Calculated properties

With r2SCAN, we obtain for the (10-10) surface of MgCu2 in P63/mmc a surface energy of 1.31 J/m².
With r2SCAN, we obtain for rhombohedral Cu3IrMg2 (01-15) in R-3m a surface energy of 1.61 J/m².